r²SCAN+rVV10 run on Hg4MnTe4S in I-4 finished: bulk modulus K = 46 GPa
r2SCAN meta-GGA run on Hf4NiGe4 in C2/m finished: bulk modulus K = 150 GPa
r²SCAN+U+rVV10 run on EuGdCuO4 in I4mm finished: bulk modulus K = 157 GPa
r²SCAN+rVV10 run on Cd2SnGeP4 in I-4 finished: bulk modulus K = 72 GPa
r2SCAN meta-GGA run on MnPtO4 in P21/c finished: bulk modulus K = 237 GPa
r2SCAN meta-GGA run on Ag6InSb in Pmm2 finished: bulk modulus K = 88 GPa
r2SCAN meta-GGA run on SrBiO2(NO3) in Cm finished: bulk modulus K = 48 GPa
r2SCAN meta-GGA run on Zn4BeS5 in I-4m2 finished: bulk modulus K = 82 GPa